Computed values

According to RPBE, Ti2Sn [P63/mmc] has a calculated E$_{gap}$ of 0.00 eV. According to PET-OMat-S (machine-learned potential), WNbGe$_2$Si$_2$ [Cmmm, #65] has an isotropic shear modulus μ (Hill approximation) of 125.4 GPa, a modulus of elasticity (Hill average) of 301.7 GPa, a max. Γ phonon freq. (computed cell) of 334.7 cm^-1, a VRH Poisson's ratio of 0.203, a polycrystalline longitudinal sound velocity of 6.192 km s⁻¹ and a polycrystalline transverse sound velocity of 3.780 km s⁻¹. According to PBE+D3(BJ), a sheet of SnSe2 (two layers, parallel, Se over Sn) has an ionization potential (IP) of 5.93 eV. At the PBE+D3(BJ) level, TaSSe [P-6m2] shows a crystal density of 8.212 g/cm3, a mean nearest-neighbour distance of 2.531 Å, a unit-cell parameter a of 3.361 Å, a c of 24.15 Å and an average distance from Ta to its 6 nearest neighbors of 2.532 Å.